Simulation summary

With DFT-PBEsol, we obtain for beta-dimagnesium diphosphate a bulk modulus K of 125 GPa. With EAM (force field), we obtain for TaW₃Mo₈ in Immm, #71 a bulk modulus K of 284 GPa. With PET-OMat-S (machine-learned potential), we obtain for Hg₂Zn₃S₅ in Imm2, #44 a bulk modulus K of 59 GPa. Calculations on InGa4P2N2Sb in Imm2 with PET-OMat-S (machine-learned potential) yield a bulk modulus K of 82 GPa. Calculations on Mg₃HfTiMnN₆ in C2, #5 with DFT (r2SCAN) yield a bulk modulus K of 209 GPa. Calculations on Ti6Mo2Al3Co in Cmmm with PET-OMat-S (machine-learned potential) yield a bulk modulus K of 129 GPa. With PET-OMat-S (machine-learned potential), we obtain for Sr₂Zn₂InGa₅ in C2, #5 a bulk modulus K of 42 GPa. Calculations on Ba₄Au₃ in P1̄, #2 with DFT-PBEsol (remark: doubtful: it relaxed to a cell whose proportions differ from the given one's by over 8%) yield a bulk modulus K of 21 GPa. With PET-MAD-S 1.6 (machine-learned potential), we obtain for Hf₃ZrRe₈ in P3m1, #156 a bulk modulus K of 170 GPa. Calculations on BaLaMg5Si3 in Imm2 with MACE-MPA-0 (machine-learned potential) yield a bulk modulus K of 48 GPa. With DFT (r2SCAN), we obtain for Mg2Ag3PdZn2 in Fmmm a bulk modulus K of 95 GPa. With PET-OMat-S (machine-learned potential), we obtain for Ti₈Al₂C₃N₃ in P3̄m1, #164 a bulk modulus K of 178 GPa. With PET-OMat-S (machine-learned potential), we obtain for Pd₈AgZn₂ in Immm, #71 a bulk modulus K of 135 GPa. Calculations on Sc₃C in Immm, #71 with hybrid DFT (HSE06) yield a bulk modulus K of 73 GPa. With DFT-PBEsol, we obtain for YNi₂Al₂ in I4/mmm, #139 a bulk modulus K of 115 GPa. Calculations on Ba4TeSeH4 in Cmmm with DFT-PBEsol yield a bulk modulus K of 36 GPa. With DFT-PBEsol, we obtain for Ag₂GeSTe₂ in Cmc2₁, #36 a bulk modulus K of 51 GPa. With DFT-PBEsol, we obtain for LaRh2P2 in I4/mmm a bulk modulus K of 172 GPa. Calculations on Ru4Ir3RhCo2 in C2 with PET-OMat-S (machine-learned potential) yield a bulk modulus K of 269 GPa. Calculations on Ti₂NbRu₆Al₃ in P3̄m1, #164 with DFT-PBEsol yield a bulk modulus K of 235 GPa. Calculations on LaRu₂Si₂N in I4/mmm, #139 with PET-OMat-S (machine-learned potential) yield a bulk modulus K of 166 GPa. With PET-OMat-S (machine-learned potential), we obtain for IrCo₃Ni in Cm, #8 a bulk modulus K of 213 GPa. Calculations on MgAg2GeS4 in I-4 with PET-OMat-S (machine-learned potential) yield a bulk modulus K of 55 GPa. Calculations on NiAuSn₈Sb₁₀ in Cmmm, #65 with DFT-PBEsol yield a bulk modulus K of 62 GPa. Calculations on Fe₃Co₂Pd in P4/mmm, #123 with EAM (force field) (remark: doubtful: it relaxed to a cell whose proportions differ from the given one's by over 8%) yield a bulk modulus K of 181 GPa. Calculations on Bi₂S₂Te in R3̄m, #166 with rVV10 yield a bulk modulus K of 37 GPa. Calculations on La3Al2 in P4/mbm with hybrid DFT (HSE06) yield a bulk modulus K of 44 GPa. Calculations on SrYAgSTe₂ in Cmcm, #63 with PET-MAD-S 1.6 (machine-learned potential) yield a bulk modulus K of 47 GPa. Calculations on Mn3Fe2Co in Cmm2 with MEAM (force field) yield a bulk modulus K of 161 GPa. Calculations on Ca₃Sn in P6₃/mmc, #194 with PET-MAD-S 1.6 (machine-learned potential) yield a bulk modulus K of 30 GPa. Calculations on IrGaO4 in I41md with MACE-MPA-0 (machine-learned potential) yield a bulk modulus K of 189 GPa. With rigid-ion Morse (force field), we obtain for Ba₂MnO₃ in C2/c, #15 (remark: not the ground state) a bulk modulus K of 60 GPa.